Calculations on an H on metal at an O vacancy holding two H (charge 0) in a-InGaZnO (In:Ga:Zn = 1:2:1) with LAK on r2SCAN geometries (remark: such values missed their lab check, which had only other elements; a learned potential made the glass; some sites include a lasting rearrangement of the glass) yield a ²H quadrupole coupling e²qQ/h (C_Q), average magnitude over 16 sites of 0.070 MHz, an unsigned quadrupolar coupling C_Q of the ²H nucleus, lowest value among 16 sites of 0.042 MHz, a max abs(C_Q) for ²H over 16 sites of 0.103 MHz, a ²H C_Q magnitude std. dev. (1σ, 16 sites) of 0.018 MHz, an average absolute quadrupolar coupling constant C_Q of H-2, 6 sites bonded to 1 Ga and 1 Zn of 0.080 MHz and an average absolute quadrupolar coupling constant C_Q of H-2, 3 sites bonded to 1 In and 1 Ga of 0.063 MHz. With HSE06 on r2SCAN geometries, we obtain for an H on metal at an O vacancy holding one H (charge -1; with two electrons trapped on metals) in amorphous InZnO_x (In/Zn = 5/1) (remark: such values missed their lab check, which had only other elements; a learned potential made the glass; most sites may ionize in a larger cell; some sites aren't minima in HSE06; most sites are probably less stable than at charge +1) a ²H quadrupole coupling e²qQ/h (C_Q), average magnitude over 13 sites of 0.053 MHz, an unsigned quadrupolar coupling C_Q of the ²H nucleus, lowest value among 13 sites of 0.022 MHz, a max abs(C_Q) for ²H over 13 sites of 0.078 MHz and a ²H C_Q magnitude std. dev. (1σ, 13 sites) of 0.019 MHz.